[PBEsol ΔSCF on r²SCAN+rVV10 geometries] (101) surface of α-cristobalite SiO2 with a single-silanol density of 4.9 nm⁻², O atom (in a molecule with no bond to the surface; bonded to H and C; donating an H bond to O) of intact adsorbed tBuCOOH, coverage 0.61 per nm² (remark: its lab check passed, but had no case like this): O 1s binding energy (referenced to the vacuum level of the adsorbate-free surface, calibrated to one measured line) = 539.32 eV, binding energy offset of the oxygen 1s photoemission peak from the substrate's own peak = 1.38 eV